{"compound": "Pd₃Nb₂Se₈", "space_group": "Pbam, #55", "method": "BLYP", "electron effective mass [mₑ]": 0.60}
{"compound": "Al3PAs2", "space_group": "Imm2", "method": "PBE", "remark": "doubtful", "electron effective mass [mₑ]": 0.33}
{"compound": "PbSrTi₂O₆", "space_group": "P4mm, #99", "system": "+3% uniaxial strain along [110]", "method": "PBEsol", "remark": "doubtful", "electron effective mass [mₑ]": 0.63}
{"compound": "ordered CaTi₀.₅Zr₀.₅O₃", "space_group": "P4/mmm, #123", "system": "at 2 GPa", "method": "mBJ", "electron effective mass [mₑ]": 0.76}
{"compound": "K2NaAlF6", "space_group": "Fm-3m", "system": "+1.5% biaxial strain in the (111) plane", "method": "PBE+D3", "electron effective mass [mₑ]": 0.54}
{"compound": "CsO", "space_group": "Immm, #71", "system": "+2% uniaxial strain along [001]", "method": "PBE", "electron effective mass [mₑ]": 0.60}
{"compound": "ordered Sn₀.₅Ge₀.₂₅Si₀.₂₅", "space_group": "P-4m2, #115", "method": "r²SCAN+rVV10", "remark": "doubtful: the gap is so narrow that the bands may be inverted", "electron effective mass [mₑ]": 0.11}
{"compound": "HfGeO₄", "space_group": "I4₁md, #109", "method": "PBE", "electron effective mass [mₑ]": 0.33}